Calculations on CHCCHC* → 2 CHC* on O-precovered Ru(0001) (3.9 O/nm²) (surface cell area 1.02 nm²) with r²SCAN+rVV10//rev-vdW-DF2 (remark: the same calculation in rev-vdW-DF2 missed its lab check on clean surfaces' barriers; the layer rearranges into a higher form than its reference, and a lower one may exist) yield a transition-state energy relative to the adsorbed reactant of 1.58 eV, a reverse activation barrier from the separately adsorbed products of 1.14 eV and an ETS(covered) − ETS(clean), both relative to the gas phase of 1.27 eV.